r2SCAN+rVV10 run on ZrTi2N3 (P-3m1), zirconium-site hafnium (Hf_Zr), substituted fraction x = 1/8 finished: density of states within about 0.4 eV of the Fermi level = 0.378 states/eV per atom
r2SCAN+D3(BJ) run on monoclinic ZnWO4, zinc-site scandium (Sc_Zn), substituted fraction x = 1/4 finished: substitution energy = -4.21 eV
PET-MAD-S 1.6 (machine-learned potential) run on Fr3Bi (Fm-3m), bismuth-site germanium (Ge_Bi), substituted fraction x = 1/8 finished: substitution energy = 2.06 eV
r2SCAN run on Rh3CuZn2 (Cmmm) finished: density of states within about 0.4 eV of the Fermi level = 1.079 states/eV per atom